{"formula": "orthorhombic Ca2CuUS5", "sg": "Cmc21, orthorhombic", "xc": "r2SCAN", "computed energy band gap [eV]": 0.63}